DFT results

MoAl5 (C2/c), point defect Pb(Mo), 1 in every 6 substituted; rev-vdW-DF2; density of states within about 0.4 eV of the Fermi level: 0.375 states/eV per atom
BaAg2Al2 (P4/nmm), neutral O interstitial, 30-atom cell; HSE; density of states within about 0.4 eV of the Fermi level: 0.417 states/eV per atom
TiTaWMo (F-43m); r2SCAN+rVV10; density of states within about 0.4 eV of the Fermi level: 1.147 states/eV per atom
TaSn3S7Se (P3m1), point defect Vac(S)⁰ (site 5 of 7), 36 atoms per supercell; rVV10; density of states within about 0.4 eV of the Fermi level: 0.208 states/eV per atom
V15Rh (Pm-3m), neutral Rh-on-V antisite (site 2 of 4), 32-atom cell; HSE03; density of states within about 0.4 eV of the Fermi level: 1.072 states/eV per atom
Zr7TaC4N4 (Pm), point defect Vac(N)⁰ (site 3 of 4), 32 atoms per supercell; TM; density of states within about 0.4 eV of the Fermi level: 0.322 states/eV per atom
La2Pd4AgSb3 (C222), point defect Bi(Sb) (5-fold site), 1 in every 9 substituted; r²SCAN; density of states within about 0.4 eV of the Fermi level: 0.388 states/eV per atom
fcc Ir, point defect Cr(Ir), 1 in every 27 substituted; HSE03; density of states within about 0.4 eV of the Fermi level: 0.657 states/eV per atom
Ba3MgY3Se8 (R-3m); OFR2; density of states within about 0.4 eV of the Fermi level: 0.221 states/eV per atom
hcp Ru (P63/mmc), Sb substituting for Ru, 1 in 36; GGA-PBEsol; density of states within about 0.4 eV of the Fermi level: 0.830 states/eV per atom
Ta2W5 (R-3m), Hf substituting for W (next to 4 Ta and 4 W), 1 in 20; HSE; density of states within about 0.4 eV of the Fermi level: 0.412 states/eV per atom
TiMoS2Se2 (P3m1), point defect F(i)⁰, 24 atoms per supercell; GFN1-xTB (tight binding) (remark: doubtful: it relaxed to a cell whose proportions differ from the given one's by over 8%); density of states within about 0.4 eV of the Fermi level: 0.601 states/eV per atom
TaWS3Se (P1); DFT-LDA; density of states within about 0.4 eV of the Fermi level: 0.471 states/eV per atom
Au3Cu (Pm-3m), Mo substituting for Au, 1 in 24; r2SCAN+D3(BJ)-ATM; density of states within about 0.4 eV of the Fermi level: 0.321 states/eV per atom; spin polarisation near the Fermi level: -4.96 %; net spin moment of the cell: 3.272 μB; largest spin moment on one atom: 2.373 μB
Y3Si4 (Cmcm), neutral Y interstitial, 28-atom cell; GGA-PBEsol; density of states within about 0.4 eV of the Fermi level: 0.424 states/eV per atom
PtPd3Te8 (P-3m1), In substituting for Pd (site 2 of 2), 1 in 9; r²SCAN; density of states within about 0.4 eV of the Fermi level: 0.410 states/eV per atom
W2RhCo (I4/mmm), Al substituting for Co, 1 in 8; HSEsol; density of states within about 0.4 eV of the Fermi level: 0.395 states/eV per atom
Ti3Ir2Ga3 (P-62m), point defect Ti(Ir)⁰, 24 atoms per supercell; GGA-PBEsol; density of states within about 0.4 eV of the Fermi level: 0.713 states/eV per atom
ordered Ta0.125Nb0.875As0.125P0.875 (P2); r²SCAN; density of states within about 0.4 eV of the Fermi level: 0.225 states/eV per atom
Ni3N (P6322), point defect Vac(Ni)⁰, 24 atoms per supercell; r²SCAN; density of states within about 0.4 eV of the Fermi level: 0.655 states/eV per atom
Y5Ir2 (P-1); BEEF-vdW; density of states within about 0.4 eV of the Fermi level: 1.012 states/eV per atom
PdNi5Se8 (I-4m2), point defect Se(i)⁰, 28 atoms per supercell; GGA-PBEsol; density of states within about 0.4 eV of the Fermi level: 0.565 states/eV per atom
Pt9Sn2Bi (P4/mmm), neutral C interstitial, 24-atom cell; HSEsol; density of states within about 0.4 eV of the Fermi level: 0.374 states/eV per atom
La6Sc3CoPt5 (C2/m), far configuration; WC; density of states within about 0.4 eV of the Fermi level: 1.014 states/eV per atom
Sc6PTe3Se2 (C2/m); HSE; density of states within about 0.4 eV of the Fermi level: 0.346 states/eV per atom
Pd14CuBi (Amm2), point defect Cu(Pd)⁰ (site 6 of 7), 32 atoms per supercell; r²SCAN; density of states within about 0.4 eV of the Fermi level: 1.226 states/eV per atom
Ti3Ta2NbRu6 (I4/mmm), point defect Vac(Ti)⁰ (site 1 of 2), 24 atoms per supercell; HSE; density of states within about 0.4 eV of the Fermi level: 0.298 states/eV per atom
Zr4Rh4In3Ga (Imm2); HSE; density of states within about 0.4 eV of the Fermi level: 0.562 states/eV per atom
AuSn4Sb3 (Pmn21), point defect Au(Sn)⁰ (site 1 of 3), 32 atoms per supercell; r²SCAN; density of states within about 0.4 eV of the Fermi level: 0.201 states/eV per atom
Nb2C (Pbcn); r²SCAN; density of states within about 0.4 eV of the Fermi level: 0.478 states/eV per atom
La3Pt2Ge4 (C2/m), point defect Lu(La) (site 2 of 2), 11.1% Lu-doped; r²SCAN; density of states within about 0.4 eV of the Fermi level: 0.473 states/eV per atom
GeSi7C7Sn (P3m1), point defect In(Si) (site 4 of 7), 1 in every 21 substituted; AM05; density of states within about 0.4 eV of the Fermi level: 0.081 states/eV per atom